Calculated properties

## RaHf(PO4)2 (No. 12)
r²SCAN results
energy separation ΔE to the next valence band: 0.00 eV

## Au3AsS3 (R3c)
r²SCAN results
energy separation ΔE to the next valence band: 0.24 eV

## NaAg2PS4 (I-42m)
r²SCAN results
energy separation ΔE to the next valence band: 0.20 eV

## KNbWO6 (No. 46)
r²SCAN results
energy separation ΔE to the next valence band: 0.00 eV

## SnP2N4 (No. 35)
r²SCAN results
energy separation ΔE to the next valence band: 0.00 eV

## RbTl3(SeO4)2 (No. 164)
r²SCAN results
energy separation ΔE to the next valence band: 0.43 eV

## Y4Te3Se4 (No. 12)
r2SCAN+rVV10 results
energy separation ΔE to the next valence band: 0.05 eV

## Bi2Te3 (P-3m1)
r2SCAN+rVV10 results
energy separation ΔE to the next valence band: 0.30 eV

## RhSi3P3 (P21)
r²SCAN results
energy separation ΔE to the next valence band: 0.00 eV

## SrAu2SiSe4 (I222)
r2SCAN+rVV10 results
energy separation ΔE to the next valence band: 0.90 eV

## Rb2ZrSi3O9 (No. 176)
r²SCAN results
energy separation ΔE to the next valence band: 0.00 eV

## RbP5 (No. 26)
r2SCAN+rVV10 results
energy separation ΔE to the next valence band: 0.00 eV

## LiCdScF6 (P-31c)
r²SCAN results
energy separation ΔE to the next valence band: 0.00 eV

## PmHICl (No. 160)
r2SCAN+rVV10 results
energy separation ΔE to the next valence band: 0.00 eV

## PaHI6 (C2/m)
r2SCAN+rVV10 results
energy separation ΔE to the next valence band: 0.35 eV

## K2NdPmTe4 (No. 10)
r2SCAN+rVV10 results
energy separation ΔE to the next valence band: 0.00 eV

## Tl2Pd3PtS6 (P-3m1)
r²SCAN results
energy separation ΔE to the next valence band: 0.22 eV

## K2AgAcF8 (No. 2)
r²SCAN results
energy separation ΔE to the next valence band: 0.10 eV

## Na3In3HfS8 (No. 166)
r²SCAN results
energy separation ΔE to the next valence band: 0.00 eV

## C22H28N2O4 (No. 2)
r2SCAN+rVV10 results
energy separation ΔE to the next valence band: 0.00 eV

## Li2O2 (P-62m)
r²SCAN results
energy separation ΔE to the next valence band: 0.00 eV

## Pm3AgO6 (No. 2)
r²SCAN results
energy separation ΔE to the next valence band: 0.06 eV

## Cs4Au2BiSb (No. 38)
r2SCAN+rVV10 results
energy separation ΔE to the next valence band: 0.57 eV

## RbBa(NH2)3 (No. 15)
r²SCAN results
energy separation ΔE to the next valence band: 0.00 eV

## Rb3InBr4 (No. 139)
r2SCAN+rVV10 results
energy separation ΔE to the next valence band: 1.96 eV

## Rb3Pm2AcSe6 (No. 12)
r2SCAN+rVV10 results
energy separation ΔE to the next valence band: 0.00 eV

## Cs2Be2S3 (No. 15)
r2SCAN+rVV10 results
energy separation ΔE to the next valence band: 0.03 eV

## NaSn2IBr4 (C2/m)
r2SCAN+rVV10 results
energy separation ΔE to the next valence band: 0.31 eV

## Cs2CeO3 (Cmc21)
r²SCAN results
energy separation ΔE to the next valence band: 0.00 eV

## CeTbAgS4 (No. 74)
r2SCAN+rVV10 results
energy separation ΔE to the next valence band: 0.00 eV

## FrCl (No. 225)
r2SCAN+rVV10 results
energy separation ΔE to the next valence band: 0.00 eV

## BaTiS3 (P21/m)
r2SCAN+rVV10 results
energy separation ΔE to the next valence band: 0.19 eV